First-principles data

| crystal | symmetry | theory | remark | structural energy difference relative to the Cmc21 form [meV/atom] |
|---|---|---|---|---|
| cubic SiTe | No. 216 | rSCAN | doubtful: it includes the strain energy of another functional's geometry | 690.7 |